## RbCl (Pm-3m)
DD-r2SCANH with spin-orbit coupling results
theoretical E_g: 8.63 eV
measured: RbCl (Fm-3m): band gap 8.3 eV

## HfTa₄C₅ (I4/m)
DFT-r2SCAN results
net spin moment: 0.00 Bohr magnetons per atom

## ZrSe₃ (P2₁/m)
r2SCAN+D4 results
crystallographic density D_x: 5.59 g/cc

## TlGaSiTe4 (I-4)
DFT-r2SCAN results
crystallographic density D_x: 5.39 g/cc
energy relative to the most stable decomposition products: 36 meV atom⁻¹
atomization energy per atom: 2.94 eV atom⁻¹

## +1% strained Os(0001) at 10000 Pa and 400 °C
RPBE results
lowest second-layer exchange energy: 0.00 eV
E_a(O + H): 1.68 eV
barrier to reaction between OH and H: 0.83 eV

## (01-12)-oriented Pr₂Rh₃Ge surface (R-3m)
RPBE results
RPBE ΔE_ads(*H): -0.85 eV
E_ads of CH₃ (RPBE): 0.62 eV
RPBE adsorption energy difference ΔE_H − ΔE_CH₃: -1.47 eV

## Si: silicon with 1 B and 1 C added, in charge state +1, structure 39c001
PBEsol results
E_rel (start = 0): -0.40 eV

## BaB₂O₄ (I422)
DFT-r2SCAN results
crystallographic density D_x: 3.27 g/cc
atomization energy per atom: 6.31 eV atom⁻¹
measured: BaB2O4 (β, R3c): density 3.85 g/cm³ (calculated from X-ray cell, X-ray diffraction)